Q: What does r²SCAN+rVV10 give for initially clean Ag(111) after adsorption of 3.5 F atoms per nm² (0.86 nm² cell) (remark: from a provisional projection)?
A: The average ICOHP(F–Ag) (added F at fcc site, bound to 3 Ag) is -0.82 eV and the average ICOBI-derived bond order between an added F atom in an fcc hollow and its 3 bonded Ag neighbors is 0.11.